DFT results

| Crystal | Symmetry | Theory | Result |
|---|---|---|---|
| C<sub>15</sub>H<sub>14</sub>Cl<sub>2</sub>FNO<sub>3</sub> | #2 | r²SCAN+rVV10 shifted to the HSE06 gap | static index of refraction (electronic only) 1.72; ion-clamped dielectric constant 2.96; real refractive index (589 nm) 1.76; long-wavelength birefringence 0.242; 589 nm birefringence 0.281; Abbe value 23 |
| C<sub>18</sub>H<sub>10</sub>Br<sub>2</sub>N<sub>2</sub>O<sub>4</sub> | #14 | r²SCAN+rVV10 | N 2p orbital occupancy per atom 3.5; normalized first moment of the occupied N 2p projected density of states about the VBM -4.38 eV; Br 4p orbital occupancy per atom 5.0; normalized first moment of the occupied Br 4p projected density of states about the VBM -2.53 eV |
| SrCu2Sn2 | C2/m | r2SCAN | bulk modulus 62 GPa |
| PdPt<sub>2</sub>B | #74 | r2SCAN | average Pd Bader charge -0.03 e; average Pt Bader charge -0.29 e; average B Bader charge 0.60 e |
| Ti<sub>3</sub>Ir<sub>2</sub>Au<sub>3</sub> | #189 | r2SCAN | imaginary part of the dielectric constant due to interband transitions at 0.5 eV 70; imaginary part of the dielectric constant due to interband transitions at 0.75 eV 47; imaginary part of the dielectric constant due to interband transitions at 1 eV 39; imaginary part of the dielectric constant due to interband transitions at 1.25 eV 34; imaginary part of the dielectric constant due to interband transitions at 1.5 eV 28; imaginary part of the dielectric constant due to interband transitions at 2 eV 25 |
| Fr2AuCl4 | P4/mmm | HSE06 | calculated direct band gap 1.82 eV; calculated band gap in the presence of spin-orbit coupling 1.77 eV |
| RaBi<sub>2</sub>Nb<sub>2</sub>O<sub>9</sub> | #42 | r2SCAN | first-neighbor distance r(Nb–O) 1.86 Å; first-neighbor distance r(Bi–O) 2.15 Å; first-neighbor distance r(Ra–O) 2.79 Å |
| Tl<sub>2</sub>CrUCl<sub>8</sub> | #2 | r²SCAN+U+rVV10 | magnitude of the Cr spin magnetic moment with spin-orbit coupling 3.40 μ_B; magnitude of the U spin magnetic moment with spin-orbit coupling 1.77 μ_B; total spin moment M<sub>spin</sub> with spin–orbit coupling (SOC) 5.89 μB per formula unit |
| Zr<sub>3</sub>Ni<sub>5</sub> | #123 | r2SCAN | formation energy per atom -0.35 eV/atom |
| Ca<sub>5</sub>Al<sub>5</sub>Bi | #187 | r2SCAN | imaginary part of the dielectric constant due to interband transitions at 0.5 eV 35; imaginary part of the dielectric constant due to interband transitions at 0.75 eV 33; imaginary part of the dielectric constant due to interband transitions at 1 eV 38; imaginary part of the dielectric constant due to interband transitions at 1.25 eV 31; imaginary part of the dielectric constant due to interband transitions at 1.5 eV 27; imaginary part of the dielectric constant due to interband transitions at 2 eV 23 |
| Co<sub>2</sub>RhIr<sub>3</sub> | #166 | r2SCAN | Fermi-level density of states g(E<sub>F</sub>) in the presence of SOC 1.07 per eV per atom; cohesive energy including spin-orbit coupling 5.58 eV/atom |
| BaGe(SO<sub>4</sub>)<sub>2</sub> | #166 | r2SCAN | bulk modulus 62 GPa |
| orthorhombic ZnGdCsTeSe₂ | No. 63 | r²SCAN+rVV10 shifted to the HSE06 gap | direct absorption onset at α = 1 μm⁻¹ 3.04 eV; calculated absorption threshold measured from the band-gap energy 0.30 eV; direct absorption onset at α = 10 μm⁻¹ 3.46 eV; linear absorption coefficient (direct transitions, 589 nm) 0.00 per μm; ideal PCE at 0.5 μm absorber thickness (direct transitions only) 4.0 % |
| LiHg2Br5 | P1 | r²SCAN+rVV10 shifted to the HSE06 gap | static index of refraction (electronic only) 2.06; ion-clamped dielectric constant 4.23; real refractive index (589 nm) 2.15; long-wavelength birefringence 0.342; 589 nm birefringence 0.398; Abbe value 14 |
| HfMn4Al | F-43m | r2SCAN | V/N 14.3 Å^3/atom |
| Ba<sub>2</sub>Ni<sub>3</sub>Ga<sub>5</sub> | #72 | r2SCAN | intraband plasma frequency 2.87 eV; root-mean-square Fermi velocity 3.41 ×10⁵ m/s; figure of merit ρ<sub>0λ</sub> 22.3 ×10⁻¹⁶ Ω m²; smallest principal plasma frequency 2.02 eV; max. plasma freq. 3.56 eV; ρλ product along the best axis 14.6 ×10⁻¹⁶ Ω m² |
| CuAlTiS4 | Imma | r2SCAN | solar absorptance α<sub>s</sub> (opaque) 66 %; visible transmittance T<sub>vis</sub> at a film thickness of 10 nm 55 %; width of the photon-energy range with hyperbolic dispersion 0.00 eV; average interband contribution to Im(ε) in the 800–2500 nm range 8.2 |
| Fe<sub>2</sub>Rh<sub>4</sub>InAl | #123 | r2SCAN | 400–700 nm absorption cross section per volume of a sphere in water in the small-particle limit 11 μm²/μm³; 700–1350 nm absorption cross section per volume of a sphere in water in the small-particle limit 4.4 μm²/μm³ |
| CsBi<sub>2</sub>Br<sub>7</sub> | #2 | r²SCAN+rVV10 | V/N 35.8 Å^3/atom |
| SrMnO<sub>3</sub> (strontium manganese trioxide) | #12 | r²SCAN+U | average QTAIM atomic volume of Sr 16.6 Å^3; average QTAIM atomic volume of Mn 6.5 Å^3; average QTAIM atomic volume of O 13.1 Å^3 |
| GdAlH<sub>6</sub> | #166 | r2SCAN | electron effective mass m* 0.42 mₑ |
| BaW<sub>3</sub>O<sub>9</sub> | #51 | r²SCAN+U | V/N 14.1 Å^3/atom |
| Ca2TaMoO6 | P21/c | r²SCAN+U shifted to the HSE06 gap | calculated absorption threshold measured from the band-gap energy 0.66 eV; direct absorption onset at α = 10 μm⁻¹ 3.30 eV; linear absorption coefficient (direct transitions, 589 nm) 0.00 per μm; ideal PCE at 0.5 μm absorber thickness (direct transitions only) 3.9 % |
| Fr<sub>2</sub>(NH<sub>3</sub>)H<sub>2</sub> | #8 | r2SCAN | E above hull 15 meV/atom; density 4.39 g/cm^3; formation energy with SOC -0.250 eV/atom |
| Ce<sub>2</sub>ZrS<sub>5</sub> | #62 | r2SCAN | magnetization M 0.25 μB/atom |
| ScTi3Sn2N2 | P3m1 | r2SCAN | CIE L* 77; CIE a* -2; colour coordinate b* 6; colour coordinate C* (CIELAB) 6 |
| Zr<sub>2</sub>Pt<sub>9</sub>In | #123 | r2SCAN | bulk modulus 231 GPa |
| C3H9ClN4O7 | P-1 | r²SCAN+rVV10 shifted to the HSE06 gap | refractive index n at 21° from [100] (λ = 589 nm) 1.70; n (λ = 589 nm, E at 43° to c) 1.71; real part of the refractive index at 589 nm with the electric field 48° off the b axis 1.73 |
| C<sub>14</sub>H<sub>32</sub>I<sub>4</sub>P<sub>2</sub>Se<sub>2</sub> | #2 | r²SCAN+rVV10 | bulk-to-shear modulus ratio 1.96; longitudinal sound velocity v<sub>L</sub> 2.71 km/s; transverse speed of sound 1.50 km/s; Debye-averaged speed of sound 1.67 km/s; Debye temperature 219 K; κ<sub>min</sub> 0.62 W m⁻¹ K⁻¹ |
| YAlTe<sub>2</sub> | #6 | r²SCAN+rVV10 | elastic modulus c<sub>44</sub> 40.6 GPa; elastic modulus c<sub>55</sub> 42.3 GPa; elastic modulus c<sub>66</sub> 60.3 GPa; elastic modulus c<sub>15</sub> -4.0 GPa; elastic modulus c<sub>25</sub> -1.3 GPa; elastic modulus c<sub>35</sub> -3.9 GPa |
| Zr3BN | Cmcm | r2SCAN | elastic modulus c<sub>11</sub> 322 GPa; elastic modulus c<sub>12</sub> 120 GPa; elastic modulus c<sub>13</sub> 97.8 GPa; elastic modulus c<sub>22</sub> 276 GPa; elastic modulus c<sub>23</sub> 117 GPa; elastic modulus c<sub>33</sub> 312 GPa |
| Pb<sub>3</sub>In<sub>2</sub>Cl<sub>8</sub> | #12 | HSE06 | calculated E<sub>gap</sub> 2.85 eV |